First-principles data

Calculations on Zn on Al's site near the interface of amorphous Al2O3 on amorphous InGaZn4O7 (5.2 Å into the amorphous Al2O3 from interface 1, at a site bonded to 4 O, Fermi level at the VBM of amorphous InGaZn4O7, against hcp Zn and fcc Al) with HISS (remark: one site in one model; a hybrid's energy for a metal is a doubtful reference; not checked against measurements) yield an E_f (q = +1) of 4.39 eV, an E_f (q = 0) of 6.05 eV and an E_f (q = -1) of 7.25 eV.